Calculated properties

HI on EtCp-precovered Ir(111) (1.9 EtCp/nm²), simulation cell of 1.61 nm² in the surface plane | r²SCAN+rVV10//rev-vdW-DF2 (remark: the same calculation in rev-vdW-DF2 missed its lab check on clean surfaces; an adsorbed state may be short-lived; the clean surface was searched harder than the layer; the clean surface's cell may differ in width; it binds differently on the clean surface) | coverage-induced change in adsorption energy from the clean surface (positive if weaker): 0.35 eV
NH<sub>2</sub>NH on EtCp-precovered Ru(10-15) (1.8 EtCp/nm²), simulation cell of 1.69 nm² in the surface plane | RPBE//rev-vdW-DF2 (remark: the same calculation in rev-vdW-DF2 missed its lab check on clean surfaces; the clean surface was searched harder than the layer; the clean surface's cell may differ in width) | coverage-induced change in adsorption energy from the clean surface (positive if weaker): 0.48 eV
HCO(ads) on Rh(211) (1.7 CH3C5H4/nm² preadsorbed), simulation cell of 1.78 nm² in the surface plane | r²SCAN+rVV10//rev-vdW-DF2 (remark: the same calculation in rev-vdW-DF2 missed its lab check on clean surfaces; the layer rearranges into a lower form than its reference; the slab's lower magnetic state isn't used; the clean surface's cell may differ in width) | coverage-induced change in adsorption energy from the clean surface (positive if weaker): 0.12 eV
CH3CH2OH adsorbed on Mo(110) precovered with 8.9 Cl per nm², 1.12 nm² cell | RPBE//rev-vdW-DF2 (remark: the same calculation in rev-vdW-DF2 missed its lab check on clean surfaces; it binds differently on the clean surface) | coverage-induced change in adsorption energy from the clean surface (positive if weaker): 0.33 eV